Simulation summary

With r2SCAN+rVV10//rev-vdW-DF2, we obtain for BHCl2(ads) → BCl2(ads) + H(ads) on the Rh(100) surface (remark: the same calculation in rev-vdW-DF2 missed its lab check; the saddle is mainly another motion than the bond's breaking; further bonds break past the saddle) an activation barrier from the adsorbed reactant of 0.00 eV and an energy of the transition state relative to the gas-phase reactant of -2.33 eV.

Calculations on CH3CH(CH3)OH* dissociation to CH3CH(CH2)OH* + H* on CH2CHCH2/Ru(0001) with 2.9 CH2CHCH2 species/nm² (1.02 nm² cell) with optB88-vdW//rev-vdW-DF2 (remark: the same calculation in rev-vdW-DF2 missed its lab check on clean surfaces' barriers) yield an activation barrier from the adsorbed reactant of 0.95 eV.

Calculations on the surface reaction CH3CHCHC_ads → CH3CCHC_ads + H_ads on RuAl(110), Al/Ru termination with r2SCAN+rVV10//rev-vdW-DF2 (remark: the same calculation in rev-vdW-DF2 missed its lab check; the slab's lower magnetic state isn't used) yield an activation barrier from the adsorbed reactant of 0.62 eV.

With rev-vdW-DF2, we obtain for the elementary step CH3CH(CH3)OH* → CH3CH(CH2)OH* + H* on Cl-covered Ir(111) with 7.8 preadsorbed Cl atoms per nm² (1.03 nm² cell) (remark: this method missed its lab check on clean surfaces' barriers; the layer rearranges into a higher form than its reference, and a lower one may exist; the search may have missed a lower arrangement of the layer) an activation barrier from the adsorbed reactant of 1.00 eV, an energy of the transition state relative to the gas-phase reactant of 0.50 eV and an energy of the transition state less that on the clean surface, both relative to the gas of 0.70 eV.

With r2SCAN+rVV10//rev-vdW-DF2, we obtain for the reaction Mo(CH2CHCH2)Cp(CO)2* → Mo(CH2CHCH2)Cp(CO)* + CO* on Mo(321) precovered with 1.8 (Cp) per nm² (1.67 nm² cell) (remark: the same calculation in rev-vdW-DF2 missed its lab check on clean surfaces' barriers; an adsorbate's ring lies on the surface, and has nearly left its metal; it may split as it lands) an activation barrier from the adsorbed reactant of 0.48 eV.

With rev-vdW-DF2, we obtain for AlH(CH3)2(ads) → AlH(CH3)(ads) + CH3(ads) on iPr-dad-precovered Al/Ni-terminated NiAl(110) (1.2 iPr-dad per nm²) (1.64 nm² cell, iPr-dad: 1,4-diisopropyl-1,4-diazabutadiene) (remark: this method missed its lab check on clean surfaces' barriers) an activation barrier from the adsorbed reactant of 0.55 eV, a reverse activation barrier from the separately adsorbed products of 0.19 eV and an energy of the transition state relative to the gas-phase reactant of -1.29 eV.

With r2SCAN+rVV10//rev-vdW-DF2, we obtain for the reaction Al(acac)(CH3)2* → Al(acac)(CH3)* + CH3* on Al/Cu-terminated η2-CuAl(001) (axes b < c < a) (acac: acetylacetonate) (remark: the same calculation in rev-vdW-DF2 missed its lab check) an activation barrier from the adsorbed reactant of 0.37 eV and an energy of the transition state relative to the gas-phase reactant of -2.02 eV.

Calculations on the decomposition of Al(CH3)2Cl* to Al(CH3)2* + Cl* over Al/Sc-terminated Al3Sc(111) in the presence of coadsorbed CH3 (8.6 nm⁻²) (1.16 nm² cell) with r2SCAN+rVV10//rev-vdW-DF2 (remark: the same calculation in rev-vdW-DF2 missed its lab check on clean surfaces' barriers) yield an activation barrier from the adsorbed reactant of 1.35 eV and an energy of the transition state relative to the gas-phase reactant of 0.67 eV.

Calculations on the surface reaction CH2CHCHCH_ads → CHCHCHCH_ads + H_ads on HfN(100), Hf/N termination with r2SCAN+rVV10//rev-vdW-DF2 (remark: the same calculation in rev-vdW-DF2 missed its lab check) yield an activation barrier from the adsorbed reactant of 1.05 eV.

With rev-vdW-DF2, we obtain for SiH3N(CH3)2* → N(CH3)2* + SiH3* on silicon-terminated tetragonal WSi2(112) with 12.9 preadsorbed O/nm² (1.24 nm² cell) (remark: this method missed its lab check on clean surfaces' barriers; the surface itself rearranges; may include a further rebuilding of the surface) an activation barrier from the adsorbed reactant of 1.79 eV and an energy of the transition state relative to the gas-phase reactant of 0.31 eV.

With optB88-vdW//rev-vdW-DF2, we obtain for the elementary step *Ti(CH3)Cl3 → *Ti(CH2)Cl3 + *H on Si-terminated C54-TiSi2(111) in the presence of 8.8 preadsorbed CH3 per nm² (1.36 nm² cell) (remark: the same calculation in rev-vdW-DF2 missed its lab check on clean surfaces' barriers; the surface itself rearranges; an adsorbed state may be short-lived; it may split as it lands; the layer rearranges into a higher form than its reference, and a lower one may exist; may include a further rebuilding of the surface) an activation barrier from the adsorbed reactant of 2.33 eV.

Calculations on the reaction Mo(CH3NCH2)(N(CH3)2)* → Mo(N(CH3)2)* + CH3NCH2* on Mo/Si-terminated tetragonal MoSi2(110) with RPBE//rev-vdW-DF2 (remark: the saddle has no imaginary mode on a rigid slab; a much lower path may exist) yield an activation barrier from the adsorbed reactant of 1.29 eV.

Calculations on *SiBr2I → *SiBr2 + *I on Mo5Si3(110) (Si-terminated) with rev-vdW-DF2 (remark: this method missed its lab check; further bonds break past the saddle) yield an activation barrier from the adsorbed reactant of 0.14 eV.

With rev-vdW-DF2, we obtain for the reaction Al(N(CH3)2)Br2* → Al(N(CH3)2)Br* + Br* on Al-terminated D023-ZrAl3(110) (remark: this method missed its lab check) an activation barrier from the adsorbed reactant of 0.07 eV and an energy of the transition state relative to the gas-phase reactant of -2.70 eV.

Calculations on the reaction Al(Me-amd)(C2H5)* → Al(C2H5)* + Me-amd* on Al/Cu-terminated θ-CuAl2(101) (Me-amd: N,N'-dimethylacetamidinate) with r2SCAN+rVV10//rev-vdW-DF2 (remark: the same calculation in rev-vdW-DF2 missed its lab check; DFT didn't follow the whole path) yield an activation barrier from the adsorbed reactant of 0.76 eV.

With optB88-vdW//rev-vdW-DF2, we obtain for the reaction Zr(cyclo[CCHCHCHCH])CpCl2* → ZrCpCl2* + cyclo[CCHCHCHCH]* on Si-terminated ZrSi2(021) (axes c < a < b) (remark: the same calculation in rev-vdW-DF2 missed its lab check; the saddle has no imaginary mode on a rigid slab; the barrier may be too low, as DFT didn't follow the whole path; DFT didn't follow the whole path) an activation barrier from the adsorbed reactant of 1.43 eV.